First-principles data

Q: What does PBEsol give for HfRh2Pd (space group P4/mmm) (wavelength: 633, thickness: 10)?
A: The volume-normalized absorption cross-section of a small spherical particle in water, averaged over λ = 400–700 nm is 8.9 μm² per μm³, the volume-normalized absorption cross-section of a small spherical particle in water, averaged over λ = 700–1350 nm is 5.6 μm² per μm³ and the average interband ε2 from 800 to 2500 nm is 35.5.

Q: What does PBEsol give for Li₁₇Nb₃Rh₂Te₈ (space group P4/nmm) (wavelength: 633, thickness: 10)?
A: The volume-normalized absorption cross-section of a small spherical particle in water, averaged over λ = 400–700 nm is 9.7 μm² per μm³, the volume-normalized absorption cross-section of a small spherical particle in water, averaged over λ = 700–1350 nm is 8.2 μm² per μm³ and the average interband ε2 from 800 to 2500 nm is 8.4.

Q: What does PBEsol give for Sr₄NiPd (space group Pmc2₁) (wavelength: 633, thickness: 10)?
A: The volume-normalized absorption cross-section of a small spherical particle in water, averaged over λ = 400–700 nm is 37.4 μm² per μm³, the volume-normalized absorption cross-section of a small spherical particle in water, averaged over λ = 700–1350 nm is 8.0 μm² per μm³ and the average interband ε2 from 800 to 2500 nm is 29.4.

Task: estimate the PBEsol result for LiRhAl₂ (space group Fm-3m) (wavelength: 633, thickness: 10).
Answer: volume-normalized absorption cross-section of a small spherical particle in water, averaged over λ = 400–700 nm 29.8 μm² per μm³, volume-normalized absorption cross-section of a small spherical particle in water, averaged over λ = 700–1350 nm 2.9 μm² per μm³ and average interband ε2 from 800 to 2500 nm 16.7